DFT results

Compound, Space group, System, Theory, Surface energy σ [J m-2]
yttrium bismuth oxide (Y2BiO2), "I4/mmm, #139", (101) surface plane, r²SCAN+rVV10, 1.03
La-Ni-Bi compound LaNiBi2, "P4/nmm, #129", "(001) surface plane, NSP calculation", r2SCAN, 0.73
beta-lanthanum, -, (211) surface plane, PBE, 0.78
titanium antimonide (Ti2Sb), "I4/mmm, #139", (001) surface plane, r2SCAN, 0.96